Calculated properties

TASK on r2SCAN geometries run on heavily germanium-doped AlN (P63mc, 6.25% of the aluminum replaced, 3.0×10²¹ dopant atoms/cm³), neutral dopants arranged periodically, fixed undoped r2SCAN cell, without spin-orbit interaction (remark: not checked against measurements; its carriers are neither clearly free nor bound) finished: mean energy of the majority-spin Ge p level in the conduction band (above the valence band edge) = 6.69 eV, bottom of the majority-spin Ge p level in the conduction band (above the valence band edge) = 6.12 eV, top of the majority-spin Ge p level in the conduction band (above the valence band edge) = 7.25 eV, filling of the majority-spin Ge p level in the conduction band = 0.0 %, share on Ge of the majority-spin Ge p level in the conduction band = 31 %